Computed values

We ran PBEsol on Li2TaNbO6 in R-3 (+3% biaxial strain in the (0001) plane) and found that its (0001) out-of-plane strain is -2.078 %.
When ordered Sn1.5Ge0.5C in P63mc (-0.75% biaxial strain in the (0001) plane) is calculated with r2SCAN, the (0001) out-of-plane strain is 0.337 %.
We ran PBE on ordered CoSi0.25Ge0.75 in R3 (+2% biaxial strain in the (0001) plane) and found that its (0001) out-of-plane strain is -1.228 %.
When TaNb5N6 in P-62m (-1.6% biaxial strain in the (0001) plane) is calculated with PBEsol, the (0001) out-of-plane strain is 0.903 %.